orthorhombic ScTeSe (space group Cmcm), P substituting for Te, 8.33% P doping | LDA | N(E) within ~0.4 eV of E_F 0.269 states/eV per atom
orthorhombic K2TiF5 (space group Immm), (100) facet, 8.0 Å thick | PBEsol | γ_surf 0.44 J/m2
orthorhombic BaLa2Ru6Sb6 (space group Fmmm) | PBEsol (remark: doubtful: it relaxed to a cell whose proportions differ from the given one's by over 8%) | calculated bandgap energy 0.00 eV
Ni8P (space group I4/mmm), (100) surface, 10.9 Å film | HSE12s (remark: doubtful) | E_vac − E_F 3.90 eV